First-principles data

1. Pt2 Si2 Sr1 (P4/nmm), face: (0 0 1): a learned potential, on slabs that it relaxed and DFT didn't weighted surface energy ⟨γ⟩ from the Wulff construction (slabs optimised with an ML potential, not with DFT) 1.29 J m⁻², area fraction of the dominant facet family in the Wulff shape (MLIP-relaxed slabs, no DFT relaxation) 34 %, equilibrium crystal shape (ECS) flatness (slabs relaxed by ML potential, not DFT) 1, equilibrium crystal shape (ECS) elongation from MLFF-relaxed slabs without DFT relaxation 1.01, sphericity Ψ of the Wulff construction from slabs optimized with a machine-learned interatomic potential and not with DFT 0.96, {001} contribution to the surface area of the equilibrium crystal shape (ECS), from slabs optimized with an ML potential rather than DFT 2 %
2. (0001) C4 O2 Ti5 surface (R-3m), slab: large: BEEF-vdW, on RPBE's structures ΔE_ads of H* (DFT, BEEF-vdW) -0.20 eV
3. N71 Sb1 W4 (P1): HSE06+D3 energy relative to competing phases 779 meV atom⁻¹
4. YZrRe4 (P63mc), (10-10) surface: DFT-r2SCAN WF 3.45 eV
5. Al6 Ni9 Si10 (Imm2): DFT-r2SCAN volume per atom 13.1 Å³/atom
6. (10-10) barium aluminum niobate surface (P63mc): DFT-r2SCAN γ_surf 0.98 J m⁻²
7. H1 O2 Tl1 (R3m), scheme: MBD-FI, parts: layers: HSE06+TS (on r²SCAN+rVV10's structures) HSE06+TS exfoliation energy 68.2 meV Å⁻²
8. Ba1 In2 Pt2 (I4/mmm), neutral indium monovacancy (V_In): r²SCAN with the RPA's correction In vacancy formation energy with RPA correction 1.69 eV
9. Ag2 Ca6 Cs2 Sb3 Sn1 (P4mm): r²SCAN+rVV10 average surface energy of the equilibrium crystal shape 0.38 J m⁻², Wulff area ratio A_{hkl}/A_total for the dominant form 60 %, Wulff shape flatness 3.31, elongation of the Wulff polyhedron 1, sphericity of the Wulff shape 0.73, formation energy at a particle size of 5 nm -0.689 eV per atom
10. La5 Na5 O26 V6 (Pm): r²SCAN+U largest atomic magnetic moment 0.88 Bohr magnetons, net magnetization 0.00 T, energy by which FM order is favored over the best competing order -28 meV per magnetic atom
11. Cd6 Cs2 S7 (P-421m): r²SCAN+rVV10 D_calc 4.80 g/cm^3, cohesive energy 3.01 eV per atom
12. needle-like SrHfSe3 (Pnma): DFT-HSE06 calculated bandgap energy 1.78 eV